Computed values

According to r²SCAN, CuP₂Zr₆ (P6̄2m) has a CIELAB lightness L* of 79, an a* value of -1, a b* (CIELAB color) of 5 and a chroma in the CIE L*a*b* colour space of 5.